Crystal & Space group & System & Theory & Remark & Result \\
\hline
In2SbAs & P-4m2, No. 115 & Mg(In) & a hydrogen-like model (on r²SCAN+rVV10's band mass) & a hydrogen-like estimate & EA − EV 0.04 eV; energy separation between the deepest defect level and the nearest band edge 0.04 eV \\
CuZn2AlTe4 & I-42m, No. 121 & Mn(Al) & r²SCAN, against HSE06's band edges & - & EA − EV 0.17 eV; energy separation between the deepest defect level and the nearest band edge 0.17 eV \\
CaSi2O5 & P-1 & interstitial Br & r²SCAN, against HSE06's band edges & - & EA − EV 3.09 eV; energy separation between the deepest defect level and the nearest band edge 3.09 eV \\
wurtzite ZnSe & P63mc & Na on Zn's site & r²SCAN, against HSE06's band edges & - & EA − EV 0.22 eV; energy separation between the deepest defect level and the nearest band edge 0.22 eV \\
MgCd2ZnSe4 & I-4 & K on Zn's site & r²SCAN+rVV10, against HSE06's band edges & - & EA − EV 0.98 eV; energy separation between the deepest defect level and the nearest band edge 0.98 eV \\
InGaN2 & I-42d, No. 122 & Mg(Ga) & a hydrogen-like model (on r²SCAN's band mass) & a hydrogen-like estimate & EA − EV 0.04 eV; energy separation between the deepest defect level and the nearest band edge 0.04 eV \\
Cu2Al2Se3S & C2 & Mg on Al's site & a hydrogen-like model (on r²SCAN's band mass) & a hydrogen-like estimate & EA − EV 0.12 eV; energy separation between the deepest defect level and the nearest band edge 0.12 eV \\
tetragonal YOF & - & Ca(Y) & r²SCAN, against HSE06's band edges & - & EA − EV 1.39 eV; energy separation between the deepest defect level and the nearest band edge 1.39 eV; defect emission peak energy 3.75 eV; classical capture barrier height in the configuration coordinate diagram 2.37 eV \\
zinc-blende BP & - & C(P) & a hydrogen-like model (on r²SCAN's band mass) & a hydrogen-like estimate & EA − EV 0.10 eV; energy separation between the deepest defect level and the nearest band edge 0.10 eV \\
MgTiN2 & R-3m, No. 166 & Na(Mg) & a hydrogen-like model (on r²SCAN's band mass) & a hydrogen-like estimate & EA − EV 0.00 eV; energy separation between the deepest defect level and the nearest band edge 0.00 eV \\
tetragonal perovskite SrHfO3 & - & Rb(Sr) & r²SCAN, against HSE06's band edges & - & EA − EV 0.81 eV; energy separation between the deepest defect level and the nearest band edge 0.81 eV \\
β-MgMoO4 & - & Mg(i) & r²SCAN, against HSE06's band edges & - & EA − EV 4.75 eV; energy separation between the deepest defect level and the nearest band edge 1.99 eV \\
β-ZnP2 & P21/c & B on P's site & r²SCAN, against HSE06's band edges & - & EA − EV 0.91 eV; energy separation between the deepest defect level and the nearest band edge 0.54 eV \\
Cd2Zn2TeSe3 & C2, No. 5 & Cu(Zn) & r²SCAN+rVV10, against HSE06's band edges & - & EA − EV 0.89 eV; energy separation between the deepest defect level and the nearest band edge 0.89 eV; defect emission peak energy 0.70 eV; classical capture barrier height in the configuration coordinate diagram 0.65 eV \\
Ge2As2Se5 & P-3m1, No. 164 & Pb(As) & a hydrogen-like model (on r²SCAN+rVV10's band mass) & a hydrogen-like estimate & EA − EV 0.00 eV; energy separation between the deepest defect level and the nearest band edge 0.00 eV \\
Ge3Si13 & P1, No. 1 & Cd(Ge) & r²SCAN, against HSE06's band edges & - & EA − EV 0.26 eV; energy separation between the deepest defect level and the nearest band edge 0.31 eV \\